Computed values

(0001) 2H-silver surface, film thickness 19.1 Å; LDA+SOC; DOS within ~0.2 eV of EF 0.300 states/eV per atom
(101̄0) Ti₃CN₂ surface (P3̄m1), film thickness 5.2 Å; r²SCAN; DOS within ~0.2 eV of EF 0.435 states/eV per atom
Cu₃Sn (P6₃/mmc); LDA; DOS within ~0.2 eV of EF 0.259 states/eV per atom
ordered Zr₀.₅Ti₀.₅Si, (100)-oriented film, around 8 Å in thickness, indices relative to the ordered structure's axes, outermost Ti exchanged for Nb; WC; DOS within ~0.2 eV of EF 0.660 states/eV per atom
CoNiAs2 (P-3m1), (11-20) surface, 5.4 Å film; optB86b-vdW; DOS within ~0.2 eV of EF 0.798 states/eV per atom
FeCo, (110) film, about 10 Å thick, with Ru for the outermost Co; r²SCAN; DOS within ~0.2 eV of EF 0.605 states/eV per atom; near-EF spin polarization -0.88 %; maximum local spin moment 3.061 μB
(1 1 0) IrCoCdSi surface (P4mm), film thickness 6.0 Å; r²SCAN; DOS within ~0.2 eV of EF 0.529 states/eV per atom; near-EF spin polarization -5.85 %; maximum local spin moment 1.137 μB
Hf4CN3 (C2/m), (010) surface, 6.4 Å film; r²SCAN; DOS within ~0.2 eV of EF 0.450 states/eV per atom